DFT results

With PBEsol ΔSCF on r2SCAN+rVV10 geometries, we obtain for a surface Ir atom (bonded to 9 Ir, and to O of the adsorbate; 1.2 Å below the adsorbate-free surface's top heavy atom) beside intact adsorbed SiMe3(OMe) on Ir(111) with one fcc-bound O atom per four top-layer Ir atoms (2×2 periodicity) (coverage 0.98 × 10¹⁴ cm⁻²) (remark: its lab check passed, but had no case like this; a bond of the surface opens) a BE(Ir 4f7/2) relative to the Fermi edge with single-line experimental calibration of 60.66 eV and an Ir 4f7/2 relative binding energy (substrate line set to zero) of -0.15 eV.